{"formula": "C3H5N3O8", "sg": "Cmc21", "case": "under an applied pressure of 4 GPa", "xc": "HSE06+D3(BJ)", "remark": "doubtful", "mean electron mass [electron masses]": 5.86}
{"formula": "Cs3AgH4", "sg": "Imm2", "xc": "DFT (PBEsol)", "remark": "doubtful", "mean electron mass [electron masses]": 0.73}
{"formula": "LiZrPtGa", "sg": "F-43m", "xc": "hybrid DFT (HSE06)", "mean electron mass [electron masses]": 1.48}
{"formula": "Sr2CuO2I", "sg": "R-3m", "xc": "DFT (PBEsol)", "remark": "doubtful", "mean electron mass [electron masses]": 0.55}
{"formula": "PbSiCl6", "sg": "Fm-3m", "xc": "HSEsol+SOC", "mean electron mass [electron masses]": 0.37}
{"formula": "1T-platinum disulfide", "sg": "P-3m1", "xc": "optB86b-vdW", "mean electron mass [electron masses]": 0.30}
{"formula": "PbRuO3", "sg": "P21/m", "case": "under an applied pressure of 4 GPa", "xc": "r2SCAN+D3(BJ)", "remark": "doubtful", "mean electron mass [electron masses]": 2.78}
{"formula": "Ga6AlAsSb6", "sg": "Imm2", "xc": "hybrid DFT (HSE06)", "mean electron mass [electron masses]": 0.05}